Compound; Space group; Theory; Formation energy [eV/atom]
NaLa4NiO8; Cmmm; PBE+U; -3.07